DFT results

r²SCAN run on InGaZnO4 in the amorphous phase, O atom (bonded to 1 In and 2 Ga; 3.82 Å from the defect) at interstitial H (charge +1; as a hydroxyl; nearest metals In at 2.4 Å, Zn at 2.5 Å, Zn at 2.6 Å, In at 2.6 Å and Ga at 2.7 Å) (remark: such values missed their lab check; a learned potential made the glass) finished: ¹⁷O quadrupole coupling constant (C_Q) = 5.07 MHz, asymmetry η_Q of the quadrupole coupling tensor = 0.68